## H-covered Si(001)-(2×1) with rebonded SB step edges, apart from the reacting sites, reaction C2H2(g) → C2H2* (addition to dangling bonds; one C atom bonds to each site) at two neighbouring rebonded atoms at a step's foot (bare Si and bare Si), 4.73 nm² cell
r2SCAN+rVV10 results
remark: this method missed its lab check on barriers; a barrierless path may exist
activation barrier (from the adsorbed state): 0.06 eV
transition-state energy (relative to the separated reactants): -0.97 eV
reverse barrier: 2.37 eV
overall barrier (largest rise from any state to a later one): 0.06 eV

## amorphous HfO2 with 6.7×10¹⁴ OH/cm², reaction O-H* + Ru(EtCp)(dmpd) → O-Ru(dmpd)* + EtCpH (Ru(EtCp)(dmpd) = (2,4-dimethylpentadienyl)(ethylcyclopentadienyl)ruthenium), 1.19 nm² cell
HSE06-D3(BJ)//r2SCAN+rVV10 results
remark: r2SCAN+rVV10 missed its lab check on barriers; crowded by its periodic images; one patch of a glass that a learned potential made
activation barrier (from the adsorbed state): 2.37 eV
transition-state energy (relative to the separated reactants): 0.74 eV

## amorphous SiO2 with 4.1×10¹⁴ OH/cm², reaction O-H* + Ru(C6H6)(chd) → O-Ru(C6H6)(chd·H)* (Ru(C6H6)(chd) = (benzene)(1,3-cyclohexadiene)ruthenium), 1.45 nm² cell
ωB97M-V//r2SCAN+rVV10 results
remark: r2SCAN+rVV10 missed its lab check on barriers; a lower path may exist; one patch of a glass that a learned potential made; the slab has a lower form
activation barrier (from the adsorbed state): 0.84 eV
transition-state energy (relative to the separated reactants): -0.32 eV

## β-Si3N4(0001) terminated with 6.0 NH2/nm² and 6.0 NH/nm², etch step (*N)2(*NH)Si(NH2) + H2O(g) → (*N)(*NH)Si(NH2)(OH) + *NH (H2O breaking the Si-N back bond (to *N)), 1.50 nm² cell
r2SCAN+rVV10 results
remark: this method missed its lab check on barriers; the saddle may be that of another motion
activation barrier (from the adsorbed state): 2.20 eV
transition-state energy (relative to the separated reactants): 1.72 eV
reverse barrier: 0.82 eV

## TiN (100), bare, reaction H2 → H* + H* (with one H going to the surface's N), 1.16 nm² cell
rev-vdW-DF2//r2SCAN+rVV10 results
remark: r2SCAN+rVV10 missed its lab check on barriers
activation barrier (from the adsorbed state): 0.89 eV
transition-state energy (relative to the separated reactants): 0.77 eV

## Si0.5Ge0.5(100)-(2×1), with one Cl on each dimer atom, etch step Cl2(g) → Cl (on the site's neighbour Ge and the site's own Ge) + Cl (on the site's own Ge), with the surface's Ge-Ge parted (the first reaction of Cl2 near the Ge-Si back bond of (*Ge)(*Si)GeCl2; once the site has reacted with 1 Cl2), at a site with one Ge that starts bonded to Cl at 2.18, Cl at 2.27, Si at 2.44 and Ge at 2.52 Å, 1.22 nm² cell
r2SCAN+rVV10 results
remark: this method missed its lab check on barriers; another bond may react more easily; includes the strain of a crowded layer; one random arrangement of the alloy
activation barrier (from the adsorbed state): 0.56 eV
transition-state energy (relative to the separated reactants): 0.34 eV
reverse barrier: 2.26 eV
overall barrier (largest rise from any state to a later one): 0.56 eV

## amorphous Al2O3 with 7.2×10¹⁴ OH/cm², reaction C6H15OSi* + H* → C6H16OSi at a full inhibitor layer of butyl(dimethylamino)dimethylsilane (bound by SiMe2(nBu)(NMe2) + H* → SiC6H15* + C2H7N; 2.7 per nm²), 1.11 nm² cell
ωB97M-V//r2SCAN+rVV10 results
remark: r2SCAN+rVV10 missed its lab check on layers' densities and losses; one patch of a glass that a learned potential made; the slab has a lower form
activation barrier: 0.53 eV
reaction energy (to the adsorbed products): 0.29 eV
reaction energy (to the separated products): 1.66 eV
desorption energy of the gaseous product: 1.38 eV

## Cu2O(100) slab with 5.6 bridge-bonded OH per nm² (native Cu oxide model), reaction HfCp2Me2 → Hf(C5H5)2Me* + Me* (with one of the surface's OH pulled off it and onto the Hf in the product's settled form, so that the unit has no bond to the surface; HfCp2Me2 = bis(cyclopentadienyl)dimethylhafnium), 1.43 nm² cell
r2SCAN+rVV10 results
remark: this method missed its lab check on barriers
activation barrier (from the adsorbed state): 0.82 eV
transition-state energy (relative to the separated reactants): -0.16 eV

## clean Ge(001)-(2×1) surface, reaction Ge2H6(g) → GeH3* + GeH3* (dissociative adsorption; the two halves go to facing atoms of two dimer rows) at whichever two nearby dimer atoms give the lowest path (bare Ge and bare Ge), 2.56 nm² cell
RPBE//r2SCAN+rVV10 results
remark: r2SCAN+rVV10 missed its lab check on barriers
activation barrier (from the adsorbed state): 0.76 eV
transition-state energy (relative to the separated reactants): 0.97 eV
reverse barrier: 1.58 eV
overall barrier (largest rise from any state to a later one): 0.97 eV